* alpha-quartz SiO2 (P3221), Au on Si's site, in its lowest form at each charge: hybrid DFT (HSE06) (remark: depends on the cell's size; not checked against measurements) pressure dependence of the (0/-1) level above E_V, d(E_T − E_V)/dP 70 meV/GPa, pressure derivative of the (0/-1) level depth below the conduction-band minimum 35 meV/GPa
* rhombohedral AlLaO3 (#167), fluorine–vacancy defect pair (F_O–V_La), most stable geometry for each charge state: HSEsol (remark: rough, as the host's stress is far from linear; not checked against measurements) pressure dependence of the (0/-1) level above E_V, d(E_T − E_V)/dP -2 meV/GPa, pressure derivative of the (0/-1) level depth below the conduction-band minimum -9 meV/GPa